DFT results

With HSE06, we obtain for FrRuCl6 (space group R-3) (remark: not the ground state) a net magnetic moment μ of 0.38 Bohr magnetons per atom.